According to r2SCAN+rVV10, a (100)-oriented surface of orthorhombic Sc5Co2In4 intermetallic [#55] (11.2 Å thick film) has a γ_surf of 1.52 J/m2.
At the r²SCAN level, a (101)-oriented surface of tetragonal Ir2PdGa3 intermetallic [#123] (11.2 Å thick film) shows a γ_surf of 1.76 J/m2.